Simulation summary

Task: estimate the DFT (r2SCAN) result for C1 Ga6 Ti10 in P-31m, no. 162.
Answer: resistivity times mean free path along worst axis 36.8 ×10⁻¹⁶ Ω m²

Q: What does DFT (r2SCAN) give for Cs1 F10 O6 Re3 in P-1, no. 2?
A: The shear modulus is 5.3 GPa, the Young's modulus is 13.6 GPa, the Poisson ratio is 0.27, the density is 4.83 g/cm³, the hydrostatic bulk modulus is 9.8 GPa and the universal anisotropy index is 0.70.